Crystal  Symmetry  Case  Method  Remark  ω_max(Γ) [cm⁻¹]  experiment
ordered Ge₀.₈₇₅Si₀.₁₂₅  P3m1, trigonal  +3% biaxial strain in the (0001) plane  Tersoff (force field)  without LO-TO splitting  410  -
lonsdaleite (C)  -  -  PBEsol  without LO-TO splitting  1310  C (diamond, Fd-3m): highest zone-centre phonon = 1332 cm⁻¹ (single crystal, T2g, Raman)
VW₃Ta₂C₆  Cm, monoclinic  -  PET-OMat-S (machine-learned potential)  without LO-TO splitting  652  -
rock-salt NbC  Fm-3m  at 3 GPa  MEAM (force field)  without LO-TO splitting  532  NbC (Fm-3m) at ambient pressure: zone-centre TO phonon = 17 THz (zone-centre optical mode, TO and LO not distinguished)
ordered PbTi₀.₅Hf₀.₅O₃  P4/mmm, tetragonal  -  PBE  without LO-TO splitting  767  -
CaTiO3  P4mm  -  r²SCAN  without LO-TO splitting  663  -
SnCSi₆  R3m, rhombohedral  -  PBE  without LO-TO splitting  543  -
ordered KCl₀.₅Br₀.₅  R3̄m, rhombohedral  +2.25% biaxial strain in the (0001) plane, other dimensions held  PET-OMat-S (machine-learned potential)  without LO-TO splitting  131  -
MgNi₃O₄  Pm3̄n, cubic  -  PBE  without LO-TO splitting  620  -
In₄CuAu₃  P2/m, monoclinic  -  PET-MAD-S 1.6 (machine-learned potential)  doubtful: it relaxed to a cell whose proportions differ from the given one's by over 8%; without LO-TO splitting  184  -
ZrC  Fm3̄m, cubic  on the lattice of TaC  PBE  doubtful; without LO-TO splitting  549  -
InHfBaSi₂  Cmmm, orthorhombic  -  PET-OMAD-S (machine-learned potential)  without LO-TO splitting  427  -